a shorted capacitor of tetragonal (P42/nmc) ZrO2 (100) between Ti-ended TiN(111) electrodes, 8 cation planes thick, clamped to the polar phase's lattice, pseudocubic indices, fourfold axis in the plane along the polar phase's long axis, rock-salt TiN strained to fit the film, abrupt single-domain model
functional: r²SCAN+rVV10
remark: not checked against measurements
lower principal strain of the electrode to fit the film (positive if tensile): 1.7 %
higher principal strain of the electrode to fit the film (positive if tensile): 1.9 %

Ta substituting for one Mo atom at a depth of 1.5 Å in Si-terminated Mo3Si(110)
functional: RPBE on rescaled rev-vdW-DF2 geometries
remark: the same calculation in rev-vdW-DF2 missed its lab check on pure metals
substitution energy (Ta taken from solid Ta, Mo returned to solid Mo): -0.19 eV
segregation energy (from the like site 4.1 Å deep, negative if this site is favored): -0.04 eV

the reaction Co(iPr-dad)2(g) + 2 SiH3CH3(g) → CoSi2(s) + 8/3 CH3CCH(g) + 2 CH3CN(g) + 2 C2H4(g) + 2 HCN(g) + 26/3 H2(g), iPr-dad: 1,4-diisopropyl-1,4-diazabutadiene
functional: ωB97M-V with measured sublimation enthalpies and rev-vdW-DF2's formation energy of the solid
remark: this method missed its lab check
reaction enthalpy at 298 K: 10.50 eV

dissociation of adsorbed CH3CCHC(CH2)O into CH3CCHCCH2* and O* on Si-terminated NiSi2(111)
functional: RPBE//rev-vdW-DF2
remark: the barrier may be too low, as DFT didn't follow the whole path
activation barrier from the adsorbed reactant: 0.84 eV

dissociation of adsorbed Al(C2H5)2(acac) into adsorbed Al(C2H5)2 and adsorbed acac on Al/Sc-terminated Al3Sc(111), acac: acetylacetonate
functional: rev-vdW-DF2
remark: this method puts whole depositions too far uphill
reaction energy (each species adsorbed separately): -0.15 eV

non-crystalline InGaZnO4 formed by cooling at 270 kelvin per picosecond, O atom (bonded to 3 In and 1 Zn; 3.22 Å from the defect) at interstitial H (charge -1; as H on metal; nearest metals Zn at 1.7 Å, In at 1.8 Å, Ga at 2.5 Å, Zn at 3.3 Å and Zn at 3.3 Å)
functional: DFT (r2SCAN)
remark: not checked against measurements; a learned potential made the glass; usually not the lowest form at this charge; without the cell's charged background, about 0.2 eV higher per unit of positive charge; with the core hole its sign may differ
initial-state O 1s binding-energy shift (relative to its element's mean in the defect-free film): -0.14 eV
initial-state O 1s binding-energy shift (relative to the same atom without the defect): 0.17 eV

bcc-Mo Σ11[1-10](113) STGB with Cl impurities, interstitial, 3.04 solute atoms/nm²
functional: r²SCAN + Landauer transport
remark: this method missed its lab check on pure metals' clean boundaries; the solute changed the boundary's structure; may not be converged
specific resistance added to the clean boundary's: 0.399 fΩ m²
specific resistance: 1.26 fΩ m²
mean electron reflection probability: 60.5 %
Landauer conductance per area: 0.4815 ×10¹⁵ S/m²

the aqueous cleavage of the Si-N bond of SiF3-NHSiH3 (a cluster model of silicon nitride) by HF with HCl, 3 further explicit waters, etchant at 1 mol/L, its parts already together, associative path
functional: ωB97M-V/SMD//B3LYP-D4
remark: this method missed its lab check; ωB97M-V's Si-N barriers are far below those from measured etch rates
gas-phase electronic part of the Gibbs energy barrier at 25 °C: 63.7 kJ/mol
continuum solvation part of the Gibbs energy barrier at 25 °C: 3.4 kJ/mol
zero-point part of the Gibbs energy barrier at 25 °C: -5.7 kJ/mol
thermal enthalpy part of the Gibbs energy barrier at 25 °C: 0.1 kJ/mol
entropic (-TΔS) part of the Gibbs energy barrier at 25 °C: 0.1 kJ/mol

gas-phase reaction Mo(OiPr)4 → Mo(OiPr)3 + OiPr
functional: a collision-limit estimate on PBE0-D3(BJ)
remark: not checked against measurements; a ground state's spin is unsure
log10 of an upper bound on the high-pressure rate constant in s⁻¹ (200 °C): -14.0
log10 of an upper bound on the high-pressure rate constant in s⁻¹ (300 °C): -7.9
log10 of an upper bound on the high-pressure rate constant in s⁻¹ (400 °C): -3.7

gas-phase reaction LaCl3(NH2Me) → LaCl3 + MeNH2
functional: PBE0-D3(BJ)
La-N distance to the leaving ligand in the reactant: 2.582 Å
total Wiberg-Mayer bond order to the leaving ligand: 0.42
relaxed force constant of the bond that breaks: 75 N/m
Bader charge on the leaving ligand in the reactant: 0.10 e
electronic dissociation energy to unrelaxed fragments: 138 kJ/mol

H-covered Si0.75Ge0.25(001)-2×1, reaction H* + H* → H2(g) (recombinative desorption) at neighbouring atoms of two dimers in one row (Si-H and Si-H), 2.41 nm² cell
functional: transition-state theory on rev-vdW-DF2//r²SCAN+rVV10
remark: r2SCAN+rVV10 missed its lab check on barriers; one random arrangement of the alloy
log10 of the rate constant of crossing the barrier in s⁻¹ (400 °C): -1.2
log10 of the rate constant of crossing the barrier in s⁻¹ (600 °C): 2.3
log10 of the rate constant of crossing the barrier in s⁻¹ (800 °C): 4.6
log10 of the rate constant of crossing the barrier in s⁻¹ (1000 °C): 6.1

a-Ga2O3, O atom (bonded to 3 Ga; 3.55 Å from the defect) at an O vacancy (charge 0; the missing O was bonded to 3 Ga; nearest metals Ga at 1.6 Å, Ga at 1.6 Å, Ga at 1.9 Å, Ga at 3.4 Å and Ga at 3.5 Å)
functional: LAK on r²SCAN geometries
remark: such values missed their lab check; a learned potential made the glass
quadrupole coupling C_Q of ¹⁷O: 5.07 MHz

sinoite (Si2N2O), (V(Si) + F(O)) complex, charge -1, spin 1, about C1 symmetry, nucleus: Si with 1 O at 1.62 Å and 3 N at 1.68 to 1.74 Å, 1.68 Å from the atom with the most spin
functional: hybrid DFT (HSE06)
remark: the isotropic part lacks core polarization
principal ²⁹Si hyperfine value (smallest in size): 12.9 MHz
principal ²⁹Si hyperfine value (middle in size): 16.8 MHz
principal ²⁹Si hyperfine value (largest in size): 17.0 MHz

Si–N bond cleavage in Si(NH2)3-NHSi(CH3)3 (a cluster model of SiCN) by HF2⁻ in aqueous solution, with 3 extra explicit water molecules and 1 M etchant, via an associative route
functional: PBE0-D3(BJ)/SMD//B3LYP-D4
remark: this method missed its lab check; the change with temperature is unreliable; probably overstates the barrier, as another protonated group would leave first; ωB97M-V's Si-N barriers are far below those from measured etch rates
log10 of the Eyring rate per bond in s⁻¹ (80 °C, 1 mol/L of etchant): 6.2

unsupported c-ZrO2(111) film (P-43m, 8 cation layers), no adsorbates, symmetry imposed
functional: r²SCAN+rVV10
remark: the same calculation in HSE06 missed its lab check; keeps its phase only while its symmetry is held; the k-mesh can miss a band edge
ionisation energy (from the bulk band edge, face with the higher vacuum level): 7.64 eV
ionisation energy (from the bulk band edge, face with the lower vacuum level): 7.56 eV

LaNiSn (Pnma), r2SCAN-relaxed structure, b < c < a
functional: r²SCAN with spin–orbit coupling
ballistic conductance per area (across the (001) plane): 0.260 ×10¹⁵ S/m²
ballistic conductance per area (across the (100) plane): 0.360 ×10¹⁵ S/m²
ballistic conductance per area (across the (010) plane): 0.344 ×10¹⁵ S/m²
ballistic conductance per area (across the (110) plane): 0.340 ×10¹⁵ S/m²
ballistic conductance per area (across the (101) plane): 0.320 ×10¹⁵ S/m²
ballistic conductance per area (across the (011) plane): 0.315 ×10¹⁵ S/m²

gaseous Mo(CO)4(OH2), name: aquatetracarbonylmolybdenum
functional: ωB97X-D3(BJ)
largest C-Mo-O angle: 162 degrees

reaction AlH2(Cp)* → AlH2* + (Cp)* on Al-terminated RuAl(100)
functional: optB88-vdW//rev-vdW-DF2
remark: the same calculation in rev-vdW-DF2 missed its lab check
activation barrier from the adsorbed reactant: 0.73 eV
energy of the transition state relative to the gas-phase reactant: -1.77 eV

second transition state in the aqueous cleavage of the Si-O bond of Si(OSiH3)2(CH3)-OSiH3 (a cluster model of a low-k organosilicate) by water (helped by F⁻), 3 further explicit waters, etchant at 1 mol/L, associative path; at this point: Si-O breaks and H transfer
functional: B3LYP-D4/C-PCM
Si-O distance (bond to the leaving group): 2.386 Å
magnitude of the imaginary frequency: 101 cm-1

the third transition state in the aqueous cleavage of the Si-O bond of Si(NH2)(OH)2-OSiH3 (a cluster model of silicon oxynitride) by H3PO4, 3 further explicit waters, etchant at 1 mol/L, associative path; at this point: Si-O breaks
functional: ωB97M-V/SMD//B3LYP-D4
Si-O Wiberg bond order (bond to the leaving group): 0.18
intrinsic atomic orbital charge on the central Si: 1.90 e
intrinsic atomic orbital charge on the leaving O: -0.88 e

amorphous In-Ga-Zn oxide (In:Ga:Zn = 4:2:3), O atom (bonded to 2 In, 1 Ga and 1 Zn; 3.48 Å from the defect) at interstitial H (charge +1; as a hydroxyl; nearest metals Ga at 2.3 Å, Zn at 2.4 Å, Ga at 2.8 Å, In at 3.1 Å and Zn at 3.2 Å)
functional: HSE06 on r²SCAN geometries
remark: such values missed their lab check; a learned potential made the glass
quadrupole coupling C_Q of ¹⁷O: 2.75 MHz

an O vacancy in a stack of monoclinic HfO2(001) between TaN(001) electrodes, 4.6 Å from the electrode's outer plane at interface 2, in the monoclinic HfO2, at a site bonded to 3 Hf, 7.5×10¹³ per cm²
functional: hybrid DFT (HSE06)
remark: one site in one model; unstable Bader basins
number of Bader electrons that the electrode gains from the defect: -0.01

bare W(110) surface, HfCl4 adsorbed on a full inhibitor layer of iodoethane (bound by EtI → C2H4* + I* + ½ H2; 2.7 per nm²), less one molecule per cell,, supercell area 1.48 nm², p_gas = 10 Pa
functional: transition-state theory on rev-vdW-DF2//r²SCAN+rVV10
remark: not checked against measurements; the inhibitors move aside, over an unknown barrier; the reference layer relaxed to a lower form; with estimated vibrations
log10 of the equilibrium fractional coverage by the intact molecule, ignoring reactions (250 °C): 0.0

surface-bound Al(CH3)2Cl on aluminum-terminated Al3Ti(110)
functional: detailed balance with unit sticking on r²SCAN+rVV10//rev-vdW-DF2
remark: the same calculation in rev-vdW-DF2 missed its lab check on binding energies; an adsorbate has partly split; some starts fell apart, so it may be short-lived
log10 of the desorption rate constant in s⁻¹ (200 °C): 6.1
log10 of the desorption rate constant in s⁻¹ (300 °C): 8.0
log10 of the desorption rate constant in s⁻¹ (400 °C): 9.3